r2SCAN on r2SCAN+rVV10 geometries gives one CO molecule in amorphous-phase As2Se3 (at one cell's lowest site, centred 3.26 Å from the nearest atom of the undisturbed glass, closest contact O to Se 3.35 Å) (remark: not checked against measurements; a learned potential made the glass) an energy of solution from the gas phase (negative if energetically favourable) of 0.02 eV.
optB86b-vdW on r2SCAN geometries gives the point defect Bi(N) in Ta4N3 (I4/mmm) (vacancy-ordered rock-salt structure, the lowest of the inequivalent sites) (remark: not checked against measurements) a solution energy of Bi relative to bulk Bi and N2 of 11.93 eV.
PBEsol on r2SCAN geometries predicts that interstitial Mg in ZrN (Fm-3m) (remark: not checked against measurements) has a solution energy of Mg relative to bulk Mg of 8.61 eV.
optB86b-vdW on r2SCAN geometries predicts that Sb on O's site in IrO2 (P42/mnm) (rich limits set by the pure elements or spontaneous vacancies, ignoring other compounds) (remark: not checked against measurements) has a defect formation energy of dissolved Sb, Ir-rich chemical potentials, bulk Sb reference of 5.93 eV and a defect formation energy of dissolved Sb, O-rich chemical potentials, bulk Sb reference of 7.35 eV.
r2SCAN meta-GGA gives the point defect O(i) in Ti2AlN (P63/mmc) (most stable site, O next to 3 Al and 2 Ti, O taken from O2 gas) (remark: not checked against measurements) a dissolution energy neglecting zero-point vibrations of -3.78 eV and a solution energy E_sol including zero-point energy of -3.75 eV.
PBEsol on rescaled r2SCAN geometries predicts that fluorine trapped by the nitrogen vacancy in molybdenum mononitride (MoN) (Pnma) (F next to 6 Mo and 2 N, including the vacancy's formation, F taken from F2 gas, removed N referred to the pure element) (remark: not checked against measurements; the defect's cell may have distorted, which slightly raises its energy) has a dissolution energy neglecting zero-point vibrations of 0.83 eV and a solution energy including r2SCAN zero-point energy of 0.86 eV.
PBEsol on r2SCAN geometries gives the point defect Rh(i) in vanadium aluminum carbide (V2AlC) (P63/mmc) (remark: not checked against measurements) a solution energy of Rh relative to bulk Rh of 2.17 eV.
PBEsol on r2SCAN geometries gives the point defect Cd(W) in tungsten disilicide (WSi2) (I4/mmm) (rich limits set by the pure elements or spontaneous vacancies, ignoring other compounds) (remark: not checked against measurements; may not be converged with the cell's size) a defect formation energy of dissolved Cd, W-rich chemical potentials, bulk Cd reference of 4.68 eV and a defect formation energy of dissolved Cd, Si-rich chemical potentials, bulk Cd reference of 3.34 eV.
RPBE on rescaled r2SCAN geometries predicts that the point defect B(i) in tantalum (Ta) (Im-3m) (most stable site, B next to 6 Ta, B taken from α-rhombohedral B) (remark: the same calculation in r2SCAN missed its lab check on heats of solution) has a dissolution energy neglecting zero-point vibrations of -0.02 eV.
r2SCAN meta-GGA predicts that the point defect Ca(Ti) in dititanium nitride (Ti2N) (P42/mnm) (rich limits set by the pure elements or spontaneous vacancies, ignoring other compounds) (remark: not checked against measurements) has a defect formation energy of dissolved Ca, Ti-rich chemical potentials, bulk Ca reference of 3.04 eV and a defect formation energy of dissolved Ca, N-rich chemical potentials, bulk Ca reference of 0.84 eV.
PBEsol on rescaled r2SCAN geometries predicts that sulfur trapped by the rhodium vacancy in rhodium silicide (RhSi) (Pnma) (S next to 4 Si and 1 Rh, including the vacancy's formation, S taken from S2 gas, removed Rh referred to the pure element) (remark: not checked against measurements) has a dissolution energy neglecting zero-point vibrations of 2.21 eV and a solution energy including r2SCAN zero-point energy of 2.25 eV.
r2SCAN+rVV10 on rescaled r2SCAN geometries gives carbon trapped by the boron vacancy in tantalum diboride (TaB2) (P6/mmm) (C next to 3 B, including the vacancy's formation, C taken from diamond, removed B referred to the pure element) (remark: not checked against measurements; the real crystal is probably full of vacancies, unlike this ideal one) a dissolution energy neglecting zero-point vibrations of 2.81 eV.